DFT results

Sr4Sb2O (I4/mmm), on the lattice of Sr4As2O by MACE-MPA-0 (machine-learned potential) => bulk modulus 65 GPa
Ga5P2As2Sb (Imm2) by GFN1-xTB (tight binding) => bulk modulus 61 GPa